DFT results

RbV2S2F (P4/mmm) by r2SCAN+rVV10 → ρ 3.80 g/cm³, E_hull (compound itself excluded from the hull) 152 meV per atom, E_coh 4.67 eV atom⁻¹
Cs2ThO3 (cesium thorate) (Cmc2_1) by HSE06 → calculated smallest direct band-gap energy Eg,dir 4.11 eV, calculated band-gap energy (incl. SOC) 3.88 eV
ScTiSiP (Cmcm) by r2SCAN → shear modulus μ 75 GPa, Young's modulus of elasticity 186 GPa
UV2O6 (P-31m) by r2SCAN+U → net magnetization 0.4 μ_B/atom
Rb2SnTeO6 (P-31c) by r2SCAN+rVV10 → calculated electronic band gap 3.2 eV
Nb4SnB4S (P-6m2) by PBE → atomic volume 13 Å³ per atom
CoF3 (cobalt trifluoride) (C2/m) by r2SCAN+U → formation energy per atom -2.1 eV atom⁻¹; vs experiment: CoF3 (R-3c): formation enthalpy -811.2 kJ/mol (298 K)
LiCd2InSe4 (Cm) by HSEsol → calculated smallest direct band-gap energy Eg,dir 1.63 eV, ρ 5.14 g/cm³, E_hull (compound itself excluded from the hull) 18 meV per atom